Formula  Symmetry  System  Theory  Result
Ba2 O6 Te1 Zn1  Fm-3m  -  hybrid DFT (HSE06)  static dielectric constant 19.8
orthorhombic Y2TiO5  -  silver interstitial defect (Ag_i)  r2SCAN, against HSE06's band edges  defect's donor level, below the conduction-band bottom 1.21 eV; defect's deepest level, from the nearer band edge 1.21 eV; defect's acceptor level, above the valence-band top 3.97 eV
Bi2 O1 Se2  P4/nmm  carriers: holes  HSE06 with spin-orbit coupling where it matters, averaged at 300 K, over all directions  mean hole mass in HSE06 0.17 mₑ
TaAl2  I41/amd  -  DFT (r2SCAN)  formation energy -0.27 eV/atom